crystal & case & theory & remark & infrared intensity I⊥ (per cell, field perpendicular to the surface plane) [km/mol] \\
\hline
hydroxylated (101) face of α-cristobalite SiO2 with 4.9 OH nm⁻² present as single silanols & band of the wag of CH2 bonded to C and Ru (mixed with the bend of OH bonded to Si; the lower in wavenumber of 2 such; one mode per cell) at the reacting site after the step O-H* + Ru(EtCp)(dmpd) → O-Ru(dmpd)* + EtCpH (dmpd = 2,4-dimethylpentadienyl), cell area 1.6 nm² & PBEsol & not checked against measurements; the product may have lower forms & 0.0 \\